Calculated properties

Compound & Space group & Case & Theory & Remark & Result \\
\hline
α-quartz silicon(IV) oxide & P3221 & interstitial lithium neighboring carbon on the oxygen site, net spin moment: 1 μB for charge 0, 0 μB for charge -1 & DFT (r2SCAN) & - & mass-weighted displacement ΔQ between the charge states (0/-1) 1.87 amu^½ Å; largest displacement of an atom between the charge states (0/-1) 0.13 Å \\
4H-SiC & P63mc & Sc on Si's site next to a vacancy of C, on the hexagonal site of C and the quasi-cubic site of Si, net spin 1 μB at charge 0 and 0 μB at charge -1 & DD-r2SCAN & the spin is unsure & mass-weighted displacement ΔQ between the charge states (0/-1) 1.16 amu^½ Å; largest displacement of an atom between the charge states (0/-1) 0.10 Å \\
As on Si's site near the interface of SiO2 on Si0.75Ge0.25(001) strained to Si & - & 1.2 Å from interface 1 in a-SiO2, coordinated by 4 O & hybrid DFT (HSE06) & one site in one model; includes a wider rearrangement of the stack; the defect moves or rebonds away from this site; this method missed its lab check; includes rebonding & mass-weighted displacement ΔQ between the charge states (0/-1) 18.5 amu^½ Å \\
cubic yttrium sesquioxide & Ia-3 & cobalt on the yttrium site, 6-fold O-coordinated Y site, mean distance 2.28 Å, total magnetic moment 6 μB for q = +2 and 5 μB for q = +1, metastable configuration for q = +1 & DFT (r2SCAN) & the same atoms are lower as another defect; the spin is unsure; one charge would lose its carrier to a band & mass-weighted displacement ΔQ between the charge states (+2/+1) 2.17 amu^½ Å; largest displacement of an atom between the charge states (+2/+1) 0.12 Å \\
α-aluminum(III) oxide & - & vacancy on the oxygen sublattice neighboring carbon on the oxygen site, total spin moment of 0 μB in the +2 charge state and 1 μB in the +1 charge state, with a metastable structure in the +2 charge state & DD-r2SCAN & - & mass-weighted displacement ΔQ between the charge states (+2/+1) 4.24 amu^½ Å; largest displacement of an atom between the charge states (+2/+1) 0.71 Å \\
anatase TiO2 & I41/amd & Bi on Ti's site, net spin 0 μB at charge +1 and 1 μB at charge 0 & DD-r2SCAN & one charge is never the lowest (negative U) & mass-weighted displacement ΔQ between the charge states (+1/0) 1.45 amu^½ Å; largest displacement of an atom between the charge states (+1/0) 0.12 Å \\
aluminium nitride & - & aluminum interstitial, total spin moment of 1 μB in the 0 charge state and 0 μB in the -1 charge state, with a metastable structure in the 0 charge state & DFT (r2SCAN) & - & mass-weighted displacement ΔQ between the charge states (0/-1) 4.78 amu^½ Å; largest displacement of an atom between the charge states (0/-1) 0.47 Å \\
interstitial H near the interface of SiO2 on the polar faces of GaN & - & 1.8 Å into the amorphous SiO2 from interface 1, the Ga face, (0001), of GaN against SiO2, bonded to 1 O at charge +1, bonded to 1 Ga at charge -1 & hybrid DFT (HSE06) & one site in one model; this method missed its lab check; includes rebonding & mass-weighted displacement ΔQ between the charge states (+1/-1) 9.3 amu^½ Å \\
β-trisilicon tetranitride & P63/m & silicon-on-nitrogen antisite defect neighboring boron on the silicon site, 3-fold Si-coordinated N site, mean distance 1.73 Å, total magnetic moment 1 μB for q = -1 and 0 μB for q = -2, metastable configuration for q = -2 & hybrid DFT (HSE06) & one charge is never the lowest (negative U); the same atoms are lower as another defect & mass-weighted displacement ΔQ between the charge states (-1/-2) 1.01 amu^½ Å; largest displacement of an atom between the charge states (-1/-2) 0.14 Å \\
Ga substituting for Si near the a-SiO2/a-InGaZnO4 interface & - & 5.7 Å from interface 2 in a-SiO2, coordinated by 4 O & hybrid DFT (HSE06) & one site in one model; involves a charge at which the stack's own anions bond to each other; this method missed its lab check; includes rebonding & mass-weighted displacement ΔQ between the charge states (+1/-1) 13.3 amu^½ Å \\
N_O near the Al2O3/Al0.25Ga0.75N(0001) interface & - & 1.1 Å inside the a-Al2O3 layer, measured from interface 2 with the N-face (000-1) of Al0.25Ga0.75N, site bonded to 3 Al atoms & hybrid DFT (HSE06) & one site in one model; this method missed its lab check; includes rebonding & mass-weighted displacement ΔQ between the charge states (+1/0) 5.1 amu^½ Å \\
carbon & Fd-3m & substitutional cadmium dopant, net spin moment: 2 μB for charge 0, 1 μB for charge -1 & hybrid DFT (HSE06) & - & mass-weighted displacement ΔQ between the charge states (0/-1) 0.63 amu^½ Å; largest displacement of an atom between the charge states (0/-1) 0.04 Å \\
gallium mononitride & - & interstitial fluorine neighboring a vacancy on the gallium sublattice, net spin moment: 1 μB for charge -1, 0 μB for charge -2 & hybrid DFT (HSE06) & - & mass-weighted displacement ΔQ between the charge states (-1/-2) 1.98 amu^½ Å; largest displacement of an atom between the charge states (-1/-2) 0.23 Å \\
interstitial H near the Al2O3/In0.5Ga0.5As(110) interface & - & 8.0 Å into the In0.5Ga0.5As from interface 2, the lower (110) face of In0.5Ga0.5As against Al2O3, bonded to 1 As at charge +1, bonded to 1 Ga at charge -1 & hybrid DFT (HSE06) & one site in one model; one charge is only metastable; its depth differs with its charge; this method missed its lab check; includes rebonding & mass-weighted displacement ΔQ between the charge states (+1/0) 13.9 amu^½ Å \\
silicon vacancy (V_Si) in the vicinity of the Si(001)-HfO2 interface & - & 4.6 Å into the Si from interface 2, the lower (001) face of Si against HfO2, at a site bonded to 4 Si & hybrid DFT (HSE06) & one site in one model; one charge is only metastable; this method missed its lab check; includes rebonding & mass-weighted displacement ΔQ between the charge states (+2/0) 17.0 amu^½ Å \\
zincblende Si0.5Ge0.5 & F-43m & vacancy on the silicon sublattice neighboring phosphorus on the silicon site, ordered alloy, total magnetic moment 1 μB for q = -2 and 0 μB for q = -3 & hybrid DFT (HSE06) & the same atoms are lower as another defect & mass-weighted displacement ΔQ between the charge states (-2/-3) 2.61 amu^½ Å; largest displacement of an atom between the charge states (-2/-3) 0.12 Å \\
zinc telluride & - & cobalt on the zinc site, net spin moment: 3 μB for charge 0, 2 μB for charge -1 & HISS & - & mass-weighted displacement ΔQ between the charge states (0/-1) 2.55 amu^½ Å; largest displacement of an atom between the charge states (0/-1) 0.12 Å \\
monoclinic hafnium(IV) oxide & P21/c & interstitial hydrogen neighboring indium on the hafnium site, total spin moment of 1 μB in the -1 charge state and 0 μB in the -2 charge state, with a metastable structure in the -1 charge state & hybrid DFT (HSE06) & one charge is never the lowest (negative U); the pair isn't bound at some charges & mass-weighted displacement ΔQ between the charge states (-1/-2) 3.66 amu^½ Å; largest displacement of an atom between the charge states (-1/-2) 0.52 Å \\
elemental silicon & - & interstitial chlorine neighboring a substitutional carbon dopant, total spin moment of 1 μB in the 0 charge state and 0 μB in the -1 charge state, with a metastable structure in the -1 charge state & hybrid DFT (HSE06) & one charge would lose its carrier to a band & mass-weighted displacement ΔQ between the charge states (0/-1) 1.20 amu^½ Å; largest displacement of an atom between the charge states (0/-1) 0.18 Å \\
ordered Hf0.5Zr0.5O2 & Pc & interstitial hydrogen neighboring carbon on the oxygen site, O site, CN = 1 Hf + 2 Zr, ⟨d⟩ = 2.11 Å, M = 0 μB (q = +1) and 1 μB (q = 0) & hybrid DFT (HSE06) & one charge is never the lowest (negative U) & mass-weighted displacement ΔQ between the charge states (+1/0) 4.64 amu^½ Å; largest displacement of an atom between the charge states (+1/0) 0.69 Å \\
MgO & Fm-3m & Pd on Mg's site, net spin 1 μB at charge +1 and 2 μB at charge 0 & DFT (r2SCAN) & - & mass-weighted displacement ΔQ between the charge states (+1/0) 1.35 amu^½ Å; largest displacement of an atom between the charge states (+1/0) 0.14 Å \\
interstitial H near the interface of SiO2 on Si0.5Ge0.5(001) strained to Si & - & 4.0 Å into the Si0.5Ge0.5 from interface 2, bonded to 2 Si at charge +1, bonded to 1 Si at charge -1 & hybrid DFT (HSE06) & one site in one model; a metastable level; this method missed its lab check; includes rebonding & mass-weighted displacement ΔQ between the charge states (0/-1) 7.7 amu^½ Å \\
rutile germanium(IV) oxide & P42/mnm & vacancy on the germanium sublattice, total spin moment of 1 μB in the -1 charge state and 2 μB in the -2 charge state, with a metastable structure in the -1 charge state & DD-r2SCAN & may be a broken-symmetry spin state & mass-weighted displacement ΔQ between the charge states (-1/-2) 2.20 amu^½ Å; largest displacement of an atom between the charge states (-1/-2) 0.17 Å \\
wurtzite beryllium monoxide & - & boron on the beryllium site, total spin moment of 1 μB in the -2 charge state and 0 μB in the -3 charge state, with a metastable structure in the -3 charge state & hybrid DFT (HSE06) & it has rearranged away from the named sites; one charge is never the lowest (negative U) & mass-weighted displacement ΔQ between the charge states (-2/-3) 2.10 amu^½ Å; largest displacement of an atom between the charge states (-2/-3) 0.27 Å \\
m-zirconium(IV) oxide & - & arsenic on the oxygen site, 3-fold Zr-coordinated O site, mean distance 2.09 Å, total magnetic moment 0 μB for q = +1 and 1 μB for q = 0, metastable configuration for q = +1 & HISS & it has rearranged away from the named sites; one charge is never the lowest (negative U) & mass-weighted displacement ΔQ between the charge states (+1/0) 4.86 amu^½ Å; largest displacement of an atom between the charge states (+1/0) 0.46 Å \\
aluminium arsenide & - & aluminum-on-arsenic antisite defect, net spin moment: 0 μB for charge +4, 1 μB for charge +3 & hybrid DFT (HSE06) & one charge is never the lowest (negative U) & mass-weighted displacement ΔQ between the charge states (+4/+3) 3.64 amu^½ Å; largest displacement of an atom between the charge states (+4/+3) 0.47 Å \\
oxygen vacancy near the SiO2/Si(111) interface & - & 2.5 Å from interface 2 in a-SiO2, coordinated by 2 Si & hybrid DFT (HSE06) & one site in one model; one charge is only metastable; the carrier is trapped on other atoms nearby; its rebonding leaves an atom further out short of a bond; the defect moves or rebonds away from this site; this method missed its lab check; includes rebonding & mass-weighted displacement ΔQ between the charge states (+1/0) 11.6 amu^½ Å \\
zircon-type ZrSiO4 & - & nitrogen on the oxygen site, net spin moment: 0 μB for charge +1, 1 μB for charge 0 & DD-r2SCAN & one charge is never the lowest (negative U); the same atoms are lower as another defect & mass-weighted displacement ΔQ between the charge states (+1/0) 5.50 amu^½ Å; largest displacement of an atom between the charge states (+1/0) 0.89 Å \\
zinc monoxide & - & vacancy on the oxygen sublattice neighboring copper on the zinc site, net spin moment: 0 μB for charge +1, 1 μB for charge 0 & DFT (r2SCAN) & one charge is never the lowest (negative U) & mass-weighted displacement ΔQ between the charge states (+1/0) 11.12 amu^½ Å; largest displacement of an atom between the charge states (+1/0) 0.82 Å \\
O vacancy near the interface of amorphous SiO2 on single-layer MoS2 & - & 6.5 Å from interface 2 in a-SiO2, coordinated by 2 Si & HSE06+D3(BJ) & one site in one model; one charge is only metastable; includes a wider rearrangement of the stack; this method missed its lab check; includes rebonding & mass-weighted displacement ΔQ between the charge states (+2/0) 18.7 amu^½ Å \\
rutile tin(IV) oxide & - & technetium on the tin site, net spin moment: 2 μB for charge +1, 3 μB for charge 0 & DD-r2SCAN & - & mass-weighted displacement ΔQ between the charge states (+1/0) 1.34 amu^½ Å; largest displacement of an atom between the charge states (+1/0) 0.10 Å \\
bixbyite diindium trioxide & - & calcium on the indium site, In site type: 6 × O at mean 2.18 Å, spin polarization 1 μB at q = 0 and 0 μB at q = -1 & DD-r2SCAN & the same atoms are lower as another defect & mass-weighted displacement ΔQ between the charge states (0/-1) 3.38 amu^½ Å; largest displacement of an atom between the charge states (0/-1) 0.26 Å \\